DFT results

We ran r²SCAN+rVV10 on monoclinic Cs2TiSi2Te6 [C2/m, no. 12] and found that its volume is 36.5 Å3/atom. When tetragonal BaMn4FeGeAs2 [P4/mmm, no. 123] is calculated with DFT (r2SCAN), the volume is 18.8 Å3/atom.